trigonal SnAlCaH in P3m1; DFT (PBEsol); bulk modulus K: 46 GPa
tetragonal Ru$_{4}$V$_{3}$Hf in P4/mmm; DFT (PBEsol); bulk modulus K: 243 GPa
tetragonal Al$_{2}$InScN$_{4}$ in P$\bar{4}$m2; DFT (PBEsol); bulk modulus K: 168 GPa
monoclinic ZnHg$_{2}$CdS$_{4}$ in Cm; MACE-MPA-0 (machine-learned potential); bulk modulus K: 52 GPa
Y3Zr3Sb2As4 in P-1; PET-MAD-S 1.6 (machine-learned potential); bulk modulus K: 87 GPa
trigonal YBa$_{2}$S$_{3}$ in P$\bar{3}$m1; DFT (PBEsol); bulk modulus K: 62 GPa
orthorhombic Al$_{3}$Ga$_{2}$InP$_{6}$ in Pmm2; DFT (PBEsol); bulk modulus K: 83 GPa
monoclinic Sn$_{3}$Zn$_{8}$GeO$_{16}$ in Cm; MACE-MPA-0 (machine-learned potential); bulk modulus K: 140 GPa
cubic GaMgNiRu in F$\bar{4}$3m; DFT (PBEsol); bulk modulus K: 161 GPa
Ag2AuCu5 in Cmmm; PET-MAD-S 1.6 (machine-learned potential); bulk modulus K: 123 GPa
tetragonal HgCdZn$_{2}$Se$_{4}$ in I$\bar{4}$2m; PET-OMat-S (machine-learned potential); bulk modulus K: 49 GPa
tetragonal RhVTi$_{2}$ in P4/mmm; PET-OMat-S (machine-learned potential); bulk modulus K: 158 GPa
hexagonal AlAuV in P6$_{3}$/mmc; HSE06 hybrid DFT (remark: not the ground state); bulk modulus K: 125 GPa
Ti6Al2C in P4/mmm; PET-MAD-S 1.6 (machine-learned potential); bulk modulus K: 126 GPa
cubic ordered Al$_{0.75}$Ga$_{0.25}$Te in Pm$\bar{3}$m; HISS; bulk modulus K: 58 GPa
tetragonal GaCu$_{2}$Ti in P4/mmm; PET-MAD-S 1.6 (machine-learned potential); bulk modulus K: 119 GPa
NiAg4 in I4/m; EAM (force field); bulk modulus K: 116 GPa
tetragonal Tl$_{4}$SbPBi$_{2}$ in I$\bar{4}$; MACE-MPA-0 (machine-learned potential); bulk modulus K: 32 GPa
monoclinic Li$_{2}$TeI$_{4}$Br$_{2}$ in C2; rVV10; bulk modulus K: 16 GPa
tetragonal InAg$_{2}$Zr in P4mm; DFT (PBEsol); bulk modulus K: 109 GPa
cubic KNaTe in F$\bar{4}$3m; AM05; bulk modulus K: 14 GPa
hexagonal RuTiGe in P$\bar{6}$m2; DFT (PBEsol); bulk modulus K: 192 GPa
cubic IrBa$_{2}$O$_{6}$ in Fm$\bar{3}$m; DFT (PBEsol); bulk modulus K: 65 GPa
Zr8Sn3Ge in I4mm; PET-OMat-S (machine-learned potential); bulk modulus K: 101 GPa